At the PBEsol on HSE06 geometries level, a Fe-on-Ga substitution paired with a Li-on-Ga substitution in beta-gallium oxide [C2/m] (charge +1, spin 3, on the Ga site with 4 O at a mean 1.84 Å and the Ga site with 6 O at a mean 2.00 Å, about C1 symmetry, nucleus: Fe with 6 O at 1.71 to 2.13 Å, part of the defect and with the most spin) (remark: transition-metal guests' couplings missed their lab check; not a gapped ground state in this method; the orbital term is left out, and may be large) shows an isotropic ⁵⁷Fe hyperfine coupling constant A<sub>iso</sub> of -9.65 MHz and a ⁵⁷Fe dipolar hyperfine parameter A<sub>dip</sub> (A∥ = A<sub>iso</sub> + 2A_dip) of -2.90 MHz.
At the r2SCAN on HSE06 geometries level, a Fe-on-Y substitution in cubic yttrium oxide [Ia-3] (charge +1, spin 2, on the Y site with 6 O at a mean 2.28 Å, about Ci symmetry, nucleus: Fe with 6 O at 1.94 to 2.26 Å, part of the defect and with the most spin) (remark: transition-metal guests' couplings missed their lab check; the orbital term is left out, and may be large) shows an isotropic ⁵⁷Fe hyperfine coupling constant A<sub>iso</sub> of -9.82 MHz and a ⁵⁷Fe dipolar hyperfine parameter A<sub>dip</sub> (A∥ = A<sub>iso</sub> + 2A_dip) of 3.04 MHz.
According to PBEsol on HSE06 geometries, a Fe-on-Ga substitution paired with a S-on-N substitution in wurtzite gallium nitride [P6<sub>3</sub>mc] (charge +1, spin 5/2, about C3v symmetry, nucleus: Fe with 3 N at 1.93 Å and 1 S at 2.29 Å, part of the defect and with the most spin) (remark: transition-metal guests' couplings missed their lab check; the orbital term is left out, and may be large) has an isotropic ⁵⁷Fe hyperfine coupling constant A<sub>iso</sub> of -3.90 MHz and a ⁵⁷Fe dipolar hyperfine parameter A<sub>dip</sub> (A∥ = A<sub>iso</sub> + 2A_dip) of -0.13 MHz.
At the HSE06 hybrid DFT level, Fe on Si's site in zinc-blende SiGe [F-43m] (an ordered alloy, charge -1, spin 5/2, about Td symmetry, nucleus: Fe with 4 Ge at 2.43 Å, part of the defect and with the most spin) (remark: transition-metal guests' couplings missed their lab check; the ground state is unsure; the orbital term is left out, and may be large) shows an isotropic ⁵⁷Fe hyperfine coupling constant A<sub>iso</sub> of -6.28 MHz and a ⁵⁷Fe dipolar hyperfine parameter A<sub>dip</sub> (A∥ = A<sub>iso</sub> + 2A_dip) of 0.00 MHz.